ordered CuCl0.75Br0.25 (P3m1); PBE; electron band mass: 0.17 m_0
CdHgPCl (Pmm2), +2.4% biaxial strain in the (010) plane; r2SCAN+rVV10; electron band mass: 0.21 m_0
Li7TaO6 (R3); AM05 (remark: doubtful); electron band mass: 2.46 m_0
BaPbHf2O6 (P4/mmm), (001) biaxial strain, ε = -1%; LDA; electron band mass: 0.79 m_0
YSc2Al2N5 (R3m); PBE (remark: doubtful: the gap is so narrow that the bands may be inverted); electron band mass: 0.30 m_0
ordered ScIn0.5Ga0.5O3 (R3); LDA; electron band mass: 0.48 m_0
La2ScAlO6 (I4/m); PBEsol; electron band mass: 0.68 m_0
ordered SnS0.5Se1.5 (P2/m), (001) biaxial strain, ε = +2.4%; PBE+D3(BJ) (remark: doubtful); electron band mass: 0.08 m_0
A-type Y2O3; revPBE; electron band mass: 0.80 m_0
MoS2, nanosheet, biaxially strained in plane by -2.4%; non-SCC DFTB+LJ (tight binding); electron band mass: 0.65 m_0
ordered Ge0.1Si0.9 (Cm), +2% [010] uniaxial strain; GFN1-xTB (tight binding); electron band mass: 0.37 m_0
HfWO5 (I4mm), under 3 GPa pressure; LAK; electron band mass: 0.51 m_0